DFT results

PBEsol on HSE06 geometries predicts that Sc on Si's site next to a vacancy of C in 4H-SiC in P63mc (4H polytype, charge 0, spin 1/2, on the hexagonal site of C and the quasi-cubic site of Si, about Cs symmetry, nucleus: Si with 4 C at 1.88 to 1.91 Å, 3.0 Å from the atom with the most spin) has a net spin on the atom (in its Voronoi cell) of 0.022 electrons.
DFT-HSE06 predicts that Fe_i-Au_Si in c-Si (charge 0, spin 3/2, about Cs symmetry, nucleus: Si with 4 Si at 2.34 to 2.41 Å and 1 Fe at 2.40 Å, 2.4 Å from the atom with the most spin, mean of 2 alike) has a net spin on the atom (in its Voronoi cell) of 0.039 electrons, a net s spin on the atom (in its PAW sphere) of -0.001 electrons, a net p spin on the atom (in its PAW sphere) of 0.013 electrons and a net d spin on the atom (in its PAW sphere) of 0.002 electrons.
DFT-HSE06 gives Ta_Hf-Ba_Hf in m-HfO2 (charge 0, spin 1/2, about C1 symmetry, nucleus: Ta with 7 O at 1.85 to 2.24 Å, part of the defect, 4.68 Å from the atom with the most spin) (remark: this charge is never the stable one) a net spin on the atom (in its Voronoi cell) of 0.000 electrons.